First-principles data

Li2In2SSe3 in C2 was studied in MACE-MPA-0 (machine-learned potential), where its formation energy from the elements equals -0.90 eV atom⁻¹.